Calculated properties

gaseous InCl3(CO), name: carbonyltrichloroindium / ωB97M-V//ωB97X-D3(BJ) / change in the anion's energy on relaxing from the neutral's geometry (the anion is in loosely held pieces): -1.59 eV
H interstitial in amorphous In-W-O (In:W = 5:1), 165-atom sample no. 1 / r²SCAN (remark: a learned potential made the glass; not checked against measurements) / mean energy over all O sites, relative to the most stable form found (charge +1): 0.91 eV / standard deviation of the energy over all O sites (charge +1): 0.40 eV
amorphous multicomponent oxide with In, Ga and Zn cations in a mole ratio of 1:1:4, Zn atom (bonded to 4 O; to 5 O without the defect; 2.59 Å from the defect) at an O vacancy holding one H (charge -1; as H on metal; the missing O was bonded to 1 In, 1 Ga and 2 Zn; nearest metals Ga at 1.9 Å, Zn at 2.1 Å, In at 2.4 Å, Zn at 2.6 Å and In at 3.3 Å) / r²SCAN (remark: such values missed their lab check; a learned potential made the glass; it may ionize in a larger cell; metals trap two of the electrons, and in HSE06 such forms are almost never as stable as charge +1) / quadrupole coupling C_Q of ⁶⁷Zn: 16.9 MHz / field-gradient asymmetry η: 0.39
α-cristobalite SiO$_{2}$(101) surface with 4.9 single silanol groups per nm², band of the antisymmetric Si-O stretch of O bonded to two Si (one mode per cell) at the reacting site after the step O-H* + Si(nPr)(OMe)3 → O-Si(OMe)3* + C3H8, 1.6 nm² cell / GGA-PBEsol (remark: not checked against measurements; the product may have lower forms; rough, from few k-points) / infrared intensity (per cell, summed over both in-plane directions): 31 km/mol
hydroxyl-terminated alpha-Al$_{2}$O$_{3}$(1$\bar{1}$02) with 4.1 terminal and 4.1 bridging OH groups per square nanometer, surface Al atom (bonded to 5 O, and to Cl of the adsorbate; 1.6 Å below the adsorbate-free surface's top heavy atom) beside reacted SiMe3Cl (split into C3H9Si (on O) and Cl (on Al)), coverage 0.82 per nm² / HSE06 ΔSCF on r²SCAN+rVV10 geometries (remark: its lab check passed, but had no case like this; other products may be lower) / core-level Al 2p3/2 binding-energy shift (relative to the substrate's own line): 0.26 eV
rock salt MgO, Hf$_{Mg}$ defect, charge +1, 1 unpaired electron, no free-carrier scattering, 1e20 defects/cm³ / HSE06 (partly with r²SCAN force constants) + T-matrix and Boltzmann transport (remark: the same calculation in r2SCAN missed its lab check on dopants that give free carriers; the defect's scattering is probably a little low; leaves out scattering by the defect's spin or reorientation) / reduction of the lattice thermal conductivity at 300 K: 37 % / added thermal resistivity at 300 K: 11 m K/kW
clean (111) surface of Rh, reaction BH3 → BH2* + H* (dissociative adsorption), 0.99 nm² cell / r²SCAN+rVV10 (remark: not checked against measurements; r2SCAN+rVV10's magnetism here may be an artefact) / adsorption energy before reaction (negative if bound): -2.97 eV
gaseous BeBr, name: beryllium monobromide / binary-encounter-Bethe (BEB) theory on Hartree-Fock orbitals with an ωB97M-V threshold (remark: this method missed its lab check) / peak total electron-impact ionization cross section: 6.32 Å²
the reaction HCOOH* → COOH* + H* on Mo(321) precovered with 1.2 C6H6 per nm², 1.67 nm² cell / r²SCAN+rVV10//rev-vdW-DF2 (remark: the same calculation in rev-vdW-DF2 missed its lab check on clean surfaces' barriers) / activation barrier from the adsorbed reactant: 0.30 eV / reverse activation barrier from the separately adsorbed products: 0.98 eV
the intermediate in the aqueous cleavage of the Si-O bond of Si(OH)2-O in the ring Si(OH)2O(SiH2O)2 (a cluster model of strained SiO2) by HF with H3PO4, 3 further explicit waters, etchant at 1 mol/L, its parts already together, associative path; at this point: adduct / ωB97M-V/SMD//B3LYP-D4 / Si-O Wiberg bond order (bond to the leaving group): 0.51 / intrinsic atomic orbital charge on the central Si: 1.90 e / intrinsic atomic orbital charge on the leaving O: -1.01 e / Si-F Wiberg bond order (new bond): 0.48
gas-phase ion-pair formation e⁻ + RhCp(CO)(thf) → Rh(CO)(thf)⁺ + Cp⁻ + e⁻, thf: tetrahydrofuran / ωB97M-V//ωB97X-D3(BJ) (remark: not checked against measurements; a ground state's spin is unsure) / thermochemical threshold energy at 0 K: 7.62 eV
N(CH$_{3}$)$_{4}$⁺-assisted Ge–Si cleavage by aqueous OH⁻ in the GeH$_{2}$(OH)-SiH$_{3}$ model of SiGe, 3 further explicit waters, etchant at 1 mol/L, its parts already together, associative path / ωB97M-V/C-PCM//B3LYP-D4 (remark: this method missed its lab check) / Gibbs energy of the reactant complex relative to the separated reactants (25 °C): 1.7 kJ/mol / Gibbs energy of the first transition state relative to the separated reactants (Ge-O forms and H transfer, 25 °C): 28.2 kJ/mol / Gibbs energy of the first intermediate relative to the separated reactants (adduct, 25 °C): 24.4 kJ/mol / Gibbs energy of the second transition state relative to the separated reactants (Ge-Si breaks, 25 °C): 75.4 kJ/mol / Gibbs energy of the second intermediate relative to the separated reactants (with the bond broken and a new group on the center, 25 °C): 54.3 kJ/mol / Gibbs energy of the third transition state relative to the separated reactants (H transfer, 25 °C): 69.9 kJ/mol
diamond cubic Si, S$_{Si}$-As$_{Si}$, charge 0, spin 1/2, about Cs symmetry / HSE (remark: the cell is far too small for this state) / net spin on all the As atoms: 0.01 electrons / net spin on all the S atoms: 0.03 electrons / net spin on all the Si atoms: 0.96 electrons
monoclinic O$_{2}$Zr (space group P2$_{1}$/c, monoclinic), O$_{i}$-Ti$_{Zr}$, charge +1, spin 1/2, about C1 symmetry, nucleus: Zr with 8 O at 2.10 to 2.37 Å, 2.2 Å from the atom with the most spin / PBEsol on HSE06 geometries (remark: the isotropic part is numerically unsure by about 3 MHz; the isotropic part lacks core polarization) / isotropic ⁹¹Zr hyperfine coupling a: 6.83 MHz
amorphous multicomponent oxide with In, Ga and Zn cations in a mole ratio of 1:4:1, Zn atom (bonded to 5 O; 3.02 Å from the defect) at an O vacancy holding one H (charge +1; as H on metal; the missing O was bonded to 2 Ga; nearest metals Ga at 1.8 Å, Ga at 2.4 Å, Zn at 2.7 Å, Ga at 2.9 Å and Zn at 3.0 Å) / HSE06 on r²SCAN geometries (remark: such values missed their lab check; a learned potential made the glass; the sign means little, as η is near 1) / quadrupole coupling C_Q of ⁶⁷Zn: -12.4 MHz
the reaction Ir(chd)* → Ir(cyclo[CH2CHCHCHCHCH])* + H* on Ir(211), chd: 1,3-cyclohexadiene / harmonic transition-state theory on optB88-vdW//rev-vdW-DF2 (remark: the same calculation in rev-vdW-DF2 missed its lab check on barriers; the barrier may be far too high, as the path may not begin at the reactant's lowest pose) / log10 of the forward rate constant in s⁻¹ (200 °C): 9.0 / log10 of the forward rate constant in s⁻¹ (300 °C): 9.7 / log10 of the forward rate constant in s⁻¹ (400 °C): 10.2 / log10 of the backward rate constant in s⁻¹ (300 °C, per site at unit coverages): 4.4
InGaZnO4 (space group P2/m), W on In's site next to a vacancy of Ga, Ga and Zn ordered in rows, charge -1, spin 1/2, on the In site with 6 O at a mean 2.19 Å, about C1 symmetry, nucleus: O with 1 W at 2.00 Å, 1 Ga at 2.09 Å and 2 In at 2.27 to 2.31 Å, 2.0 Å from the atom with the most spin / HSE (remark: sensitive to the k-mesh) / isotropic ¹⁷O hyperfine coupling a: -0.06 MHz / axial ¹⁷O hyperfine coupling b (A∥ = a + 2b): -5.83 MHz / net spin on the atom (in its Voronoi cell): 0.045 electrons / net p spin on the atom (in its PAW sphere): 0.011 electrons
Si$_{3}$H$_{8}$* dissociation to SiH$_{3}$SiHSiH$_{3}$* and H* on the Co/Si-terminated CoSi(100) surface at a preadsorbed PF$_{3}$ coverage of 4.3 nm⁻², 1.17 nm² cell / harmonic transition-state theory on RPBE//rev-vdW-DF2 (remark: further bonds break past the saddle) / log10 of the forward rate constant in s⁻¹ (200 °C): -8.0 / log10 of the forward rate constant in s⁻¹ (300 °C): -4.6 / log10 of the forward rate constant in s⁻¹ (400 °C): -2.1 / log10 of the reaction probability per collision from the gas (300 °C, if the layer doesn't block it): -23.4
the reaction CH3C(CH2)N* → CH2C(CH2)N* + H* on Al-terminated NiAl(100) / harmonic transition-state theory on rev-vdW-DF2 (remark: this method missed its lab check on barriers) / log10 of the forward rate constant in s⁻¹ (200 °C): 4.8 / log10 of the forward rate constant in s⁻¹ (300 °C): 6.1 / log10 of the forward rate constant in s⁻¹ (400 °C): 7.1 / log10 of the backward rate constant in s⁻¹ (300 °C, per site at unit coverages): -2.5
reaction CH$_{2}$OH* → CHOH* + H* on Si-terminated ZrSi$_{2}$(021) (axes c < a < b) / harmonic transition-state theory on optB88-vdW//rev-vdW-DF2 (remark: the same calculation in rev-vdW-DF2 missed its lab check on barriers) / log10 of the forward rate constant in s⁻¹ (200 °C): 1.1 / log10 of the forward rate constant in s⁻¹ (300 °C): 3.1 / log10 of the forward rate constant in s⁻¹ (400 °C): 4.5 / log10 of the backward rate constant in s⁻¹ (300 °C, per site at unit coverages): 6.2
anatase TiO2 (space group I41/amd), Cr on Ti's site, net spin 1 μB at charge +1 and 2 μB at charge 0 / r²SCAN (remark: such barriers missed their lab check, and real ones can be far lower) / Marcus capture barrier (electron capture at charge +1): 0.12 eV
amorphous multicomponent oxide with In, Ga and Zn cations in a mole ratio of 3:1:1, In atom (bonded to 6 O at 2.09 to 2.36 Å), defect-free, quenched sample 5 / LAK on r²SCAN geometries (remark: such values missed their lab check, which had only other elements; a learned potential made the glass) / quadrupole coupling C_Q of ¹¹⁵In: -187 MHz
the reaction HCOOH* → HCO* + OH* on Ru(0001) precovered with 1.3 chd per nm², 1.59 nm² cell, chd: 1,3-cyclohexadiene / RPBE//rev-vdW-DF2 (remark: the search may have missed a lower arrangement of the layer; any barrier to entering the layer is left out) / energy of the transition state relative to the gas-phase reactant: 0.49 eV
hafnium zirconium oxide HfZrO$_{4}$ (space group Cmmm, orthorhombic), Na$_{Hf}$ defect / DD-RSH-CAM / displacement of the Na atom from the lattice site (charge +1): 0.29 Å